{"compound": "double perovskite Sr₂ZnWO₆", "space_group": "P2₁/c", "method": "HSE", "calculated band-gap energy [eV]": 4.61}
{"compound": "Cd₂SbBr₂", "space_group": "P2₁", "method": "r²SCAN", "volume [Å^3/atom]": 32.2}